{"compound": "polar Pca2_1 Hf₀.₅Zr₀.₅O₂(001) slab between the (110) faces of two tungsten electrodes shorted together", "system": "8 cation planes thick, ordered alloy, bcc W strained to fit the film, abrupt single-domain model, polarization counted from cubic fluorite, with 1/6 O removed for each outermost cation at its top interface, polarized toward the top interface, planes counted from the interface that the polarization points away from", "method": "r²SCAN+rVV10", "remark": "not checked against measurements", "density of states at the Fermi level in cation plane 1 [per eV per cation]": 0.11, "density of states at the Fermi level in cation plane 2 [per eV per cation]": 0.0056, "density of states at the Fermi level in cation plane 3 [per eV per cation]": 0.00031, "density of states at the Fermi level in cation plane 4 [per eV per cation]": 2.6e-05, "density of states at the Fermi level in cation plane 5 [per eV per cation]": 6.4e-05, "density of states at the Fermi level in cation plane 6 [per eV per cation]": 0.00088}
{"compound": "a shorted capacitor of polar (Pca21) Hf0.5Zr0.5O2 (001) between Ti-ended TiN(111) electrodes", "system": "8 cation planes thick, ordered alloy, rock-salt TiN strained to fit the film, abrupt single-domain model, polarization counted from cubic fluorite, polarized from bottom to top, with one O vacancy between cation planes 3 and 4 from the bottom, on a site that is threefold in the bulk, one per 79 Å², neutral cell, planes counted from the interface that the polarization points away from", "method": "r²SCAN+rVV10", "remark": "not checked against measurements; the film became distorted at an interface", "density of states at the Fermi level in cation plane 1 [per eV per cation]": 0.24, "density of states at the Fermi level in cation plane 2 [per eV per cation]": 0.014, "density of states at the Fermi level in cation plane 3 [per eV per cation]": 0.0023, "density of states at the Fermi level in cation plane 4 [per eV per cation]": 0.00052, "density of states at the Fermi level in cation plane 5 [per eV per cation]": 0.0012, "density of states at the Fermi level in cation plane 6 [per eV per cation]": 0.015}
{"compound": "Pt(111)/w-Ga₀.₆₇Sc₀.₃₃N(0001)/Pt(111) capacitor in short circuit", "system": "8 cation monolayers, alloy ordered with zigzag chains of the minor cation, misfit taken up by straining the fcc Pt, atomically abrupt interfaces, no domain walls, numbering starts at the interface with negative polarization charge", "method": "r²SCAN+rVV10", "remark": "not checked against measurements", "density of states at the Fermi level in cation plane 1 [per eV per cation]": 0.038, "density of states at the Fermi level in cation plane 2 [per eV per cation]": 0.0043, "density of states at the Fermi level in cation plane 3 [per eV per cation]": 0.00066, "density of states at the Fermi level in cation plane 4 [per eV per cation]": 0.00017, "density of states at the Fermi level in cation plane 5 [per eV per cation]": 0.00046, "density of states at the Fermi level in cation plane 6 [per eV per cation]": 0.0023}
{"compound": "short-circuited Ru(0001)/Hf₀.₅Zr₀.₅O₂(001)/Ru(0001) capacitor with a monoclinic (P21/c) film", "system": "8 cation planes thick, ordered alloy, clamped to the polar phase's lattice, twofold axis a along the polar phase's long axis, hcp Ru strained to fit the film, abrupt single-domain model, planes counted from an interface, mean of both sides", "method": "r²SCAN+rVV10", "remark": "not checked against measurements; the electrode is strained by up to 5.9%", "density of states at the Fermi level in cation plane 1 [per eV per cation]": 0.115, "density of states at the Fermi level in cation plane 2 [per eV per cation]": 0.0038, "density of states at the Fermi level in cation plane 3 [per eV per cation]": 0.000275, "density of states at the Fermi level in cation plane 4 [per eV per cation]": 1.3e-05}
{"compound": "a shorted capacitor of polar (Pca21) Hf0.5Zr0.5O2 (001) between Mo(110) electrodes", "system": "10 cation planes thick, ordered alloy, bcc Mo strained to fit the film, abrupt single-domain model, polarization counted from cubic fluorite, planes counted from the interface that the polarization points away from", "method": "r²SCAN+rVV10", "remark": "not checked against measurements", "density of states at the Fermi level in cation plane 1 [per eV per cation]": 0.097, "density of states at the Fermi level in cation plane 2 [per eV per cation]": 0.0057, "density of states at the Fermi level in cation plane 3 [per eV per cation]": 0.00031, "density of states at the Fermi level in cation plane 4 [per eV per cation]": 2.3e-05, "density of states at the Fermi level in cation plane 5 [per eV per cation]": 2e-06, "density of states at the Fermi level in cation plane 6 [per eV per cation]": 3.7e-06}
{"compound": "Mo(111)/w-Al₀.₈₆Sc₀.₁₄N(0001)/Mo(111) capacitor in short circuit", "system": "8 cation planes thick, ordered alloy with zigzag chains of the rarer cation, bcc Mo strained to fit the film, abrupt single-domain model, planes counted from the interface that the polarization points away from", "method": "r²SCAN+rVV10", "remark": "not checked against measurements; the electrode is strained by up to 5.8%", "density of states at the Fermi level in cation plane 1 [per eV per cation]": 0.014, "density of states at the Fermi level in cation plane 2 [per eV per cation]": 0.0016, "density of states at the Fermi level in cation plane 3 [per eV per cation]": 0.00015, "density of states at the Fermi level in cation plane 4 [per eV per cation]": 2.8e-05, "density of states at the Fermi level in cation plane 5 [per eV per cation]": 6.5e-05, "density of states at the Fermi level in cation plane 6 [per eV per cation]": 0.00056}
{"compound": "capacitor stack at 0 V (film: wurtzite GaN (0001), both electrodes: Ti-terminated TiB₂ (0001))", "system": "8 cation monolayers, AlB₂-structured TiB₂ epitaxially strained to the film, atomically sharp interfaces, single domain, layers counted from the interface P points away from", "method": "r²SCAN+rVV10", "remark": "not checked against measurements; the electrode is strained by up to 5.2%", "density of states at the Fermi level in cation plane 1 [per eV per cation]": 0.037, "density of states at the Fermi level in cation plane 2 [per eV per cation]": 0.0029, "density of states at the Fermi level in cation plane 3 [per eV per cation]": 0.00046, "density of states at the Fermi level in cation plane 4 [per eV per cation]": 7.5e-05, "density of states at the Fermi level in cation plane 5 [per eV per cation]": 0.00012, "density of states at the Fermi level in cation plane 6 [per eV per cation]": 0.00080}
{"compound": "(001)-oriented ferroelectric PbTiO₃ film (P4mm) sandwiched between short-circuited VN(001) electrodes", "system": "17 cation planes thick, ending in TiO2, rock-salt VN strained to fit the film, abrupt single-domain model, planes counted from the interface that the polarization points away from", "method": "r²SCAN+rVV10", "remark": "not checked against measurements; the electrode is strained by up to 5.3%", "density of states at the Fermi level in cation plane 1 [per eV per cation]": 0.027, "density of states at the Fermi level in cation plane 2 [per eV per cation]": 0.00083, "density of states at the Fermi level in cation plane 3 [per eV per cation]": 0.00076, "density of states at the Fermi level in cation plane 4 [per eV per cation]": 7.5e-05, "density of states at the Fermi level in cation plane 5 [per eV per cation]": 0.0035, "density of states at the Fermi level in cation plane 6 [per eV per cation]": 0.00026}
{"compound": "wurtzite-phase AlN (0001) layer between two grounded Ti (0001) contacts", "system": "8 cation planes thick, hcp Ti strained to fit the film, single domain, planes counted from the interface that the polarization points away from", "method": "r²SCAN+rVV10", "remark": "not checked against measurements; the electrode is strained by up to 5.9%; an interface reacted", "density of states at the Fermi level in cation plane 1 [per eV per cation]": 0.051, "density of states at the Fermi level in cation plane 2 [per eV per cation]": 0.0029, "density of states at the Fermi level in cation plane 3 [per eV per cation]": 0.00017, "density of states at the Fermi level in cation plane 4 [per eV per cation]": 5.7e-05, "density of states at the Fermi level in cation plane 5 [per eV per cation]": 0.00025, "density of states at the Fermi level in cation plane 6 [per eV per cation]": 0.0040}
{"compound": "shorted capacitor of wurtzite Al0.67Sc0.33N (0001) on Ti-ended TiN(111) and under Al(111)", "system": "8 cation planes thick, ordered alloy with zigzag chains of the rarer cation, rock-salt TiN and fcc Al strained to fit the film, abrupt single-domain model, polarized away from the top interface, planes counted from the interface that the polarization points away from", "method": "r²SCAN+rVV10", "remark": "not checked against measurements; the bottom electrode is strained by up to 5.6%; an electrode reconstructed", "density of states at the Fermi level in cation plane 1 [per eV per cation]": 0.022, "density of states at the Fermi level in cation plane 2 [per eV per cation]": 0.0023, "density of states at the Fermi level in cation plane 3 [per eV per cation]": 0.00036, "density of states at the Fermi level in cation plane 4 [per eV per cation]": 8.1e-05, "density of states at the Fermi level in cation plane 5 [per eV per cation]": 0.00019, "density of states at the Fermi level in cation plane 6 [per eV per cation]": 0.00088}
{"compound": "shorted metal-ferroelectric-metal structure of Pca2_1 Hf₀.₅Zr₀.₅O₂(001) with Zr-terminated ZrN(111) as top and bottom electrodes", "system": "8 cation planes thick, ordered alloy, rock-salt ZrN strained to fit the film, abrupt single-domain model, polarization counted from cubic fluorite, planes counted from the interface that the polarization points away from", "method": "r²SCAN+rVV10", "remark": "not checked against measurements; the electrode is strained by up to 6.7%", "density of states at the Fermi level in cation plane 1 [per eV per cation]": 0.13, "density of states at the Fermi level in cation plane 2 [per eV per cation]": 0.012, "density of states at the Fermi level in cation plane 3 [per eV per cation]": 0.0013, "density of states at the Fermi level in cation plane 4 [per eV per cation]": 0.0014, "density of states at the Fermi level in cation plane 5 [per eV per cation]": 0.0074, "density of states at the Fermi level in cation plane 6 [per eV per cation]": 0.069}
{"compound": "a shorted capacitor of wurtzite AlN (0001) between SrO-ended SrRuO3(001) electrodes", "system": "8 cation planes thick, cubic perovskite SrRuO3 strained to fit the film, abrupt single-domain model, planes counted from the interface that the polarization points away from", "method": "r²SCAN+rVV10", "remark": "not checked against measurements; an electrode reconstructed", "density of states at the Fermi level in cation plane 1 [per eV per cation]": 0.018, "density of states at the Fermi level in cation plane 2 [per eV per cation]": 0.0071, "density of states at the Fermi level in cation plane 3 [per eV per cation]": 0.0010, "density of states at the Fermi level in cation plane 4 [per eV per cation]": 0.00012, "density of states at the Fermi level in cation plane 5 [per eV per cation]": 2e-05, "density of states at the Fermi level in cation plane 6 [per eV per cation]": 1.6e-05}